Simulation summary

Formula  Space group  Case  Functional  Remark  Result
Hf2N4Si  Imma, No. 74  -  PBE0@PBE  -  theoretical electronic band gap 2.87 eV
Al3GaAs4 (aluminum gallium arsenide)  P-43m, No. 215  biaxial ε_∥ = -2.25%, (111) plane  PBEsol  doubtful  average high-frequency dielectric constant 10.35